Calculated properties

With DFT (LDA), we obtain for a neutral rhodium vacancy defect in Rh₃MoZr₂ in R3̄m (relative to the pure elements, supercell of 24 atoms) (remark: doubtful: it includes the strain energy of another functional's geometry) a formation energy of 3.4 eV.